Formula, Space group, Functional, Nearest neighbours (Er–Te) [Å], Nearest neighbours (Y–Te) [Å], Nearest neighbours (Cs–Te) [Å]
Cs3ErY2Te6, "C2/m, no. 12", r²SCAN+rVV10, 3.08, 3.10, 3.76